| Formula | Space group | System | Functional | Result |
|---|---|---|---|---|
| Nb-In compound Nb<sub>5</sub>In | P4/mmm | +2.4% biaxial strain in the (001) plane | GGA-PBEsol | cell volume per atom 18.5 Å³/atom |
| rubidium copper chloride RbCuCl<sub>2</sub> | C2/m | - | GGA-PBEsol | highest zone-center phonon frequency of the computed cell 426.5 cm-1 |